Computed values

| formula | symmetry | case | theory | remark | result |
|---|---|---|---|---|---|
| wurtzite AlN | P63mc | Ca on Al's site next to Ti on Al's site, charge 0 | DFT-r2SCAN | such values missed their lab check, which had only other elements | initial-state shift in Al 2p core-electron binding energy (ΔCEBE) from its perfect-crystal value, for a single atom 2.8 Å from the defect center -0.14 eV; initial-state shift in Al 2p core-electron binding energy (ΔCEBE) from its perfect-crystal value, for a single atom 3.8 Å from the defect center 0.35 eV; initial-state Al 2p core-level binding-energy shift relative to the perfect crystal, averaged over 2 atoms 4.1 Å from the defect center 0.19 eV; initial-state Al 2p core-level binding-energy shift relative to the perfect crystal, averaged over 2 atoms 4.4 Å from the defect center 0.21 eV |
| cubic TaN (tantalum nitride) | Fm-3m | isolated [110] wire in vacuum, 1.02 nm in diameter,, 24 atoms per unit cell, composition Ta12N12 | RPBE on rescaled r2SCAN geometries | - | largest atomic moment, m_max 0.40 Bohr magnetons; min. on-site moment μ_min (negative if antiparallel to μ_max) -0.04 Bohr magnetons; sum of local magnetic moments per 24-atom cell 0.74 Bohr magnetons |
| cubic zinc-blende ZnO with 16.7% of the cations substituted by Na and 16.7% by Y | - | stress-free, Zn32Na8Y8O48 SQS supercell, one configuration | HSE06 on r2SCAN+rVV10 geometries | not checked against measurements | valence-band maximum relative to that of the wurtzite phase, aligned at the anions -0.31 eV; conduction-band offset relative to the wurtzite phase, aligned at the anions -0.04 eV |
| interstitial-type O defect near the boundary of non-crystalline HfO2 on non-crystalline InGaZnO4 | - | 1.1 Å into the amorphous HfO2 from interface 2, bonded to 1 Hf + 1 O + 1 Zn at charge +2, bonded to 3 Hf at charge -2 | DFT-HSE06 | one site in one model; a metastable level; this method missed its lab check | Fermi level above the amorphous InGaZnO4 VBM at which charge states -1 and -2 have equal formation energy 1.86 eV; EC − Et (-1/-2, a-InGaZnO4) 0.76 eV; Fermi level above the amorphous HfO2 VBM at which charge states -1 and -2 have equal formation energy 1.37 eV; EC − Et (-1/-2, a-HfO2) 4.19 eV |
| bare (0001)-oriented Ru | - | band of the antisymmetric N-C stretch of CH3 bonded to N (mixed with the rock of CH3 bonded to N; the lower in wavenumber of 2 such; 2 modes per cell) at the reacting site after the step Ta(NMe2)5 → Ta(NMe2)4* + NMe2*, computational cell 1.0 nm² in area | r2SCAN+rVV10 | not checked against measurements; the product may have lower forms | integrated IR absorption intensity per cell, polarised along the surface normal 0.2 km/mol |
| the aqueous cleavage of the Nb-O bond of NbO(OH)2-ONbO(OH)2 (a cluster model of Nb2O5) by HF | - | 3 further explicit waters, etchant at 1 mol/L, a path on which the metal first binds the new group | r2SCAN-D4/SMD//B3LYP-D4 | this method missed its lab check; includes the metal's uptake of water; the metal may hold too few waters; forms with a further bridge, which can be much lower, were left out | free energy of the pre-reaction complex with respect to the isolated reactants at 25 °C -28.2 kJ/mol; free energy of TS1 (Nb–F formation with H transfer) relative to the isolated reactants at 25 °C -16.5 kJ/mol; ΔG(separated reactants → intermediate) at 25 °C, with the bond still intact and a new ligand other than water on the metal -61.1 kJ/mol; ΔG_TS2 relative to the free reactants (Nb-O breaking, T = 25 °C) -29.8 kJ/mol; product-complex free energy at 25 °C, referenced to the free reactants -39.2 kJ/mol |
| amorphous In-Zn oxide (In:Zn = 5:1) | - | In atom (bonded to 5 O at 2.05 to 2.21 Å), defect-free, quenched sample 7 | DFT-r2SCAN | such values missed their lab check, which had only other elements; a learned potential made the glass; the sign means little, as η is near 1 | ¹¹⁵In quadrupolar coupling constant C_Q 132 MHz; ηQ 0.96 |
| bare (111)-oriented Ir | - | band of the symmetric N-C stretch of CH3 bonded to N (4 modes per cell) at the reacting site after the step Ti(NMe2)4 → Ti(NMe2)3* + NMe2*, computational cell 1.0 nm² in area | rev-vdW-DF2 | the product may have lower forms | average length of the bonds undergoing the stretching vibration 1.467 Å |
| N migration (inward) at PtSi(011) (Si termination) | - | b < a < c, 1.3 × 10¹⁴ cm⁻² N, initial state the most stable surface site, final state the most stable site up to 2.37 Å deep | RPBE on rescaled rev-vdW-DF2 geometries | not checked against measurements; metastable, as a structure with a displaced host atom lies lower; the saddle leads to a state with a displaced host atom; not the effective barrier, as the route passes a lower minimum that would trap the atom | ETS − EIS without zero-point energy 1.18 eV |
| a-InGaO (In:Ga = 1:1) | - | O atom (neighbours In at 2.04 Å (which has 5 O), In at 2.10 Å (6 O), In at 2.11 Å (6 O)), sample 5, generated by quenching, no defect introduced | HSE06 ΔSCF on r2SCAN geometries | not checked against measurements; a learned potential made the glass | O 1s core-level shift (CLS) from the mean O binding energy in the pristine film -1.26 eV |
| amorphous In-Ga-Zn oxide (In:Ga:Zn = 2:1:3) | - | O atom (neighbours Zn at 1.89 Å (which has 4 O), Zn at 1.92 Å (4 O), In at 2.15 Å (5 O); 3.09 Å from the defect) at an O vacancy holding one H (charge -1; as H on metal; the missing O was bonded to 2 In and 2 Zn; nearest metals In at 2.2 Å, In at 2.3 Å, Zn at 2.4 Å, Ga at 2.9 Å and Zn at 3.0 Å) | r2SCAN ΔSCF | not checked against measurements; a learned potential made the glass; it may ionize in a larger cell; metals trap two of the electrons, and in HSE06 such forms are almost never as stable as charge +1; without the cell's charged background, about 0.2 eV higher per unit of positive charge | O 1s core-level shift (CLS) from the mean O binding energy in the pristine film -0.49 eV |
| step NO* → N* + O* on HfSi(210) (Si termination, axes b < c < a) | - | - | harmonic transition-state theory on RPBE//rev-vdW-DF2 | - | 200 °C forward rate constant, log10(k/s⁻¹) 8.4; 300 °C forward rate constant, log10(k/s⁻¹) 9.3; 400 °C forward rate constant, log10(k/s⁻¹) 9.9; log₁₀(k_−1/s⁻¹), reverse step, per site with θ = 1 for each reacting adsorbate, T = 300 °C -16.3 |
| amorphous In-Ga-Zn-O (In:Ga:Zn = 3:2:1) | - | Zn atom (bonded to 3 O; to 4 O without the defect; 2.86 Å from the defect) at an O vacancy (charge +2; the missing O was bonded to 1 In, 2 Ga and 1 Zn; nearest metals In at 2.3 Å, Ga at 2.3 Å, Ga at 2.4 Å, Zn at 2.9 Å and Ga at 3.0 Å) | DFT-r2SCAN | not checked against measurements; a learned potential made the glass; without the cell's charged background, about 0.2 eV higher per unit of positive charge; with the core hole its sign may differ | initial-state Zn 1s core-level shift (CLS) from the mean Zn binding energy in the defect-free film 0.55 eV; initial-state Zn 1s core-level binding energy shift relative to the same atom in the defect-free structure 0.35 eV |
| HfF4(100) | - | ligand transfer F* + Al(CH3)3 → CH3* + AlF(CH3)2, which hands CH3 to a top Hf atom (originally bonded to 6 F; already with 1 CH3 in place of as many F), periodic surface cell, 1.52 nm² in area | r2SCAN+rVV10 | - | ZPE correction to E_ads before reaction 0.05 eV |
| T-phase (P42/nmc) ZrO2 (101) film with 5 layers of metal ions and vacuum on both sides | - | indexed with a = 3.6 Å, b = 3.6 Å, c = 5.2 Å, O adatoms in a peroxo configuration, 4 per 45 Å² cell on each face | PBEsol on r2SCAN+rVV10 geometries | not checked against measurements; it may have no barrier to the lower form; only metastable | surface energy per unit area (mean of both faces, relative to the crystal and free O2 at 0 K) 1.72 J m-2; E − E_ref (ref.: bulk monoclinic P21/c with isolated O2 at 0 K) 567.5 meV per cation; energy to add oxygen from O2 to the adsorbate-free film as peroxide, per added atom (negative if downhill) 0.377 eV; absolute vacuum-level difference between the two surfaces 0.13 eV |
| a shorted capacitor of wurtzite Zn0.67Mg0.33O (0001) between Al-ended IrAl(001) electrodes | - | 8 cation planes thick, ordered alloy with zigzag chains of the rarer cation, CsCl-type IrAl strained to fit the film, single domain | HSE06 band edges on the r2SCAN+rVV10 line-up | this method missed its lab check; the electrode is strained by up to 6.2%; an interface reacted; a band edge is near the Fermi level in r2SCAN+rVV10, so carriers may spill into the film | electron Schottky barrier height with polarization pointing away from the interface -0.44 eV; φBn at the interface where P points from the film into the electrode 0.23 eV; hole injection barrier at the electrode from which the polarization points away 3.88 eV; Φp (P pointing toward the interface) 3.21 eV |